First-principles data

* GeO2 cluster model Ge(OH)3-OGe(OH)3 in the intermediate state of its Ge–O bond-breaking reaction with OH⁻ in water, 1 further explicit water, etchant at 1 mol/L, associative path; at this point: adduct: ωB97M-V/SMD//B3LYP-D4 Ge-O Wiberg bond order (bond to the leaving group) 0.55, intrinsic atomic orbital charge on the central Ge 1.71 e, intrinsic atomic orbital charge on the leaving O -0.98 e
* first intermediate in the aqueous cleavage of the Ge-O bond of Ge(OH)3-OSiH3 (a cluster model of SiGe's oxide) by water, 2 further explicit waters, in pure water, associative path; at this point: adduct: ωB97M-V/SMD//B3LYP-D4 Ge-O Wiberg bond order (bond to the leaving group) 0.62, intrinsic atomic orbital charge on the central Ge 1.74 e, intrinsic atomic orbital charge on the leaving O -1.01 e
* intermediate in the aqueous cleavage of the Ge-O bond of Ge(OH)3-OH by HF with H3O⁺, 3 further explicit waters, etchant at 1 mol/L, its parts already together, associative path; at this point: adduct: ωB97M-V/SMD//B3LYP-D4 Ge-O Wiberg bond order (bond to the leaving group) 0.41, intrinsic atomic orbital charge on the central Ge 1.79 e, intrinsic atomic orbital charge on the leaving O -0.69 e, Ge-F Wiberg bond order (new bond) 0.51